Calculated properties

PBEsol on HSE06 geometries gives the (Ag_Zn + Li_Zn) complex in wurtzite OZn (charge -1, spin 1/2, about Cs symmetry, nucleus: Zn with 4 O at 1.92 to 1.98 Å, 3.21 Å from the atom with the most spin, mean of 2 alike) a ⁶⁷Zn quadrupolar coupling constant C_Q of -7.25 MHz and a N↑ − N↓ in the atom's Voronoi cell of 0.004 electrons.
r²SCAN on HSE06 geometries predicts that the Zn_Al defect in 2H-AlN (charge 0, spin 1/2, about C3v symmetry, nucleus: Zn with 4 N at 1.97 to 2.23 Å, part of the defect, 2.23 Å from the atom with the most spin) has a ⁶⁷Zn quadrupolar coupling constant C_Q of 53.6 MHz and a N↑ − N↓ in the atom's Voronoi cell of 0.054 electrons.